First-principles data

Compound & System & Functional & Result \\
\hline
cubic boron arsenide & nearest-neighbor V_B–Be_B pair & HSE06 & association energy (energy cost of separating the pair) for (Be_B-V_B)[0] from Be_B[-] + V_B[0] + h⁺ 0.64 eV; association energy (energy cost of separating the pair) for (Be_B-V_B)[-] from Be_B[-] + V_B[0] 0.21 eV; association energy (energy cost of separating the pair) for (Be_B-V_B)[2-] from Be_B[-] + V_B[-] -0.08 eV; association energy (energy cost of separating the pair) for (Be_B-V_B)[3-] from Be_B[-] + V_B[2-] -0.50 eV \\
gallium nitride & nearest-neighbor Zn_Ga–Ge_Ga pair & HSE06 & association energy (energy cost of separating the pair) for p-type limit, EF = Ev 0.18 eV; association energy (energy cost of separating the pair) for EF = Ev + Eg/2 0.52 eV; association energy (energy cost of separating the pair) for n-type limit, EF = Ec 0.52 eV; association energy (energy cost of separating the pair) for neutral pair from neutral constituents 3.38 eV \\